First-principles data

| Compound | Symmetry | System | Theory | Remark | Result |
|---|---|---|---|---|---|
| monoclinic HfO2 | P2_1/c | Lu dopant on a Hf site, spin-polarized, total moment 2 μB at charge state +1 and 1 μB at charge state 0 | HISS | the same atoms are lower as another defect; the host also self-traps holes; from an extrapolated curve; such barriers missed their lab check, and real ones can be far lower | classical barrier to hole trapping by the defect in charge state 0, from configuration-coordinate curves 0.05 eV; activation barrier for capture of a hole at charge 0, Marcus model 0.05 eV |
| hexagonal GaN | - | Pd dopant on a Ga site, spin-polarized, total moment 3 μB at charge state 0 and 2 μB at charge state -1 | DFT-HSE06 | from an extrapolated curve; such barriers missed their lab check, and real ones can be far lower | classical electron trapping barrier from configuration-coordinate potential energy curves, defect charge 0 before capture 0.26 eV |
| beta-Si3N4 | - | Nb dopant on a Si site, spin-polarized, total moment 1 μB at charge state 0 and 2 μB at charge state -1 | DFT-HSE06 | from an extrapolated curve; such barriers missed their lab check, and real ones can be far lower | classical electron trapping barrier from configuration-coordinate potential energy curves, defect charge 0 before capture 0.37 eV |
| Si-I | - | Sc interstitial defect, spin-polarized, total moment 1 μB at charge state +2 and 2 μB at charge state +1 | HISS | the spin is unsure; from an extrapolated curve; such barriers missed their lab check, and real ones can be far lower | classical electron trapping barrier from configuration-coordinate potential energy curves, defect charge +2 before capture 1.41 eV; classical barrier to hole trapping by the defect in charge state +1, from configuration-coordinate curves 2.35 eV |